Calculations on Y2IrO6 in P21/c, no. 14 with r²SCAN yield a highest phonon frequency of 719 cm-1, a mean phonon frequency of 348 cm-1, a Debye temperature of the mean phonon frequency of 667 K, a widest phonon gap of 39 cm-1, a zero point energy of 64.7 meV/atom and an isochoric specific heat at 298 K of 0.372 J/(g K). Calculations on Sr4N2S in Cmcm with r²SCAN yield a mean on site force constant (Sr) of 96 N/m, a mean on site force constant (N) of 80 N/m and a mean on site force constant (S) of 74 N/m.